Crystal; Symmetry; Theory; Result
Rb3Mg2H7; I4/mmm; r²SCAN shifted to the HSE06 gap; "RI (long-wavelength limit) 1.76; ion-clamped dielectric constant 3.10; 589 nm refractive index 1.81; Δn(λ → ∞) 0.004; birefringence at a wavelength of 589 nm 0.004; Abbe's number 23"
La6P3TeS2; No. 12; r²SCAN+rVV10; "ε2^inter(0.5 eV) 11; ε2^inter(0.75 eV) 4.4; ε2^inter(1 eV) 2.0; ε2^inter(1.25 eV) 0.97; ε2^inter(1.5 eV) 0.60; ε2^inter(2 eV) 0.91"
La7BiSb2N2; I4/mmm; r²SCAN+rVV10; "real part of the dielectric function at 633 nm 3.7; optical dielectric constant (imaginary part, 633 nm) 4.6"
Nb3WTe6Se2; No. 44; HSE06 hybrid DFT; theoretical band gap 0.00 eV
KIrH2Cl8; No. 2; r²SCAN+rVV10 shifted to the HSE06 gap; "principal refractive index at 589 nm (33° from a) 1.43; refractive index at 589 nm for light polarized at 41° to b 1.31; index of refraction at 589 nm almost perpendicular to the ab-plane 2.86"
MgCrP2O7; No. 5; r²SCAN+U; "mean atoms-in-molecules (AIM) charge on Mg 1.79 e; mean atoms-in-molecules (AIM) charge on Cr 1.55 e; mean atoms-in-molecules (AIM) charge on P 3.90 e; mean atoms-in-molecules (AIM) charge on O -1.59 e"
silver palladium indium fluoride AgPdInF6; No. 102; r²SCAN shifted to the HSE06 gap; "no(589 nm) 1.72; refractive index nc at 589 nm 1.73"
In6GaBi2 intermetallic; No. 12; r²SCAN+rVV10; theoretical band gap with SOC 0.00 eV
strontium rhodium platinum germanide SrRhPtGe2; No. 129; r2SCAN meta-GGA; resistivity–mean free path product along the worst axis 39.3 ×10⁻¹⁶ Ω m²
La4Pt3 intermetallic; No. 167; r2SCAN meta-GGA; E_f -1.13 eV/atom
potassium palladium uranium sulfide K2Pd3US6; No. 69; HSE06 hybrid DFT; theoretical smallest valence-to-conduction band separation at the same k-point 1.76 eV
lithium barium rhenium oxide LiBa3Re2O9; No. 164; r2SCAN meta-GGA; DOS at the Fermi level 0.13 per eV per atom